Computed values

Formula, Symmetry, Case, Theory, Remark, Result
monoclinic zirconia, "P2₁/c, monoclinic", "defect pair of a Hf substitutional on Zr and a Ti substitutional on Zr, charge -1, spin 1/2, about C1 symmetry, nucleus: Ti with 7 O at 2.03 to 2.34 Å, part of the defect and with the most spin", DD-PBE0 on HSE06 geometries, not checked against measurements, e²qQ/h of ⁴⁷Ti 62.1 MHz
rutile TiO2, P42/mnm, "Pd on Ti's site, charge +2, spin 1, about Cs symmetry, nucleus: Ti with 6 O at 1.82 to 2.18 Å, 2.18 Å from the atom with the most spin, mean of 2 alike", DD-PBE0 on HSE06 geometries, "not checked against measurements; a lower, rearranged state exists", e²qQ/h of ⁴⁷Ti -17.1 MHz
HfO2, Pca21, "Sc on Hf's site next to Ti on Hf's site, charge 0, spin 1/2, about C1 symmetry, nucleus: Ti with 7 O at 1.98 to 2.28 Å, part of the defect, 2.03 Å from the atom with the most spin", PBEsol on HSE06 geometries, "not checked against measurements; a lower, rearranged state exists; the electron may be partly the host's own", e²qQ/h of ⁴⁷Ti 23.8 MHz
tetragonal strontium titanate, -, "Tc substitutional on Ti, charge -1, spin 1, about C2h symmetry, nucleus: Ti with 6 O at 1.87 to 2.00 Å, 3.88 Å from the atom with the most spin, mean of 2 alike", PBEsol on HSE06 geometries, not checked against measurements; some of the distortion may be the host's own, e²qQ/h of ⁴⁷Ti -11.6 MHz
aluminum nitride, -, "Ti substitutional on Al, charge -1, spin 1, about C3v symmetry, nucleus: Ti with 4 N at 2.07 to 2.22 Å, part of the defect and with the most spin", HSE06 hybrid DFT, not checked against measurements, e²qQ/h of ⁴⁷Ti 3.91 MHz; asymmetry parameter of the electric-field-gradient (EFG) tensor 0.00
4H-silicon carbide, -, "defect pair of a Ga substitutional on Si and a Ti substitutional on Si, 4H polytype, charge 0, spin 1/2, on the hexagonal site of Si and the quasi-cubic site of Si, about Cs symmetry, nucleus: Ti with 4 C at 1.97 to 2.01 Å, part of the defect, 3.7 Å from the atom with the most spin", r2SCAN on HSE06 geometries, not checked against measurements; probably depends on the cell's size, e²qQ/h of ⁴⁷Ti 14.9 MHz